Calculated properties

Task: estimate the DFT (r2SCAN) result for Sr4Sb2O9 (P21/c).
Answer: density 5.64 g/cm³ and cohesive energy 5.03 eV/atom

Task: estimate the r²SCAN+U result for Ba2FeCrO5 (Imma).
Answer: energy of formation -2.50 eV per atom

Q: What does hybrid DFT (HSE06) give for MnAl(AsO4)2 (C2)?
A: The largest atomic moment is 3.20 μB, the magnetisation is 0.25 T and the lead of parallel spins over the best other order is 0.0 meV per magnetic atom.

Q: What does r²SCAN+rVV10 give for Cu2CoSe3 (Cm) (remark: the magnetic order is undecided)?
A: The largest atomic moment is 2.11 μB, the magnetisation is 0.00 T, the size of the spin polarisation at Fermi level is 1 % and the lead of parallel spins over the best other order is -26 meV per magnetic atom.

Task: estimate the DFT (r2SCAN) result for Mn2BaO4 (I41/a).
Answer: volume 13.8 Å³ per atom

Q: What does r²SCAN+rVV10 give for PtMgLa2Se5 (P21)?
A: The density is 6.78 g/cm³, the energy above competing phases is 45 meV/atom and the cohesive energy is 5.00 eV/atom.

Task: estimate the DFT (r2SCAN) result for VCrAl (P-3m1).
Answer: volume 14.2 Å³ per atom

Q: What does DFT (r2SCAN) give for FeRu (Pm-3m) (no spin)?
A: The volume is 12.0 Å³ per atom.

When GeTe (rhombohedral, R3m) is measured, the density is 6.18 g/cm³ (300 K).
Task: estimate the vdW-DF-cx result for GeTe (R3m).
Answer: density 5.87 g/cm³, energy above competing phases 80 meV/atom and states at Fermi level 0.11 per eV per atom

Task: estimate the spin-polarised G₀W₀@HSE06 (with r²SCAN+U's spin-orbit coupling added) result for CdNiO2 (R-3m) (start: HSE06).
Answer: band gap by G0W0 from HSE06 with spin-orbit coupling 2.23 eV, splitting of the conduction edge between the spins by G0W0 from HSE06 with spin-orbit coupling 0.00 eV and margin from the conduction edge up to the lowest empty d level by G0W0 from HSE06 with spin-orbit coupling 2.26 eV

Q: What does r²SCAN+rVV10 give for Ru3S5F2 (P21/c)?
A: The volume is 14.7 Å³ per atom.

Task: estimate the DFT (r2SCAN) result for Zn3Cd2O5 (Cmc21).
Answer: volume 12.6 Å³ per atom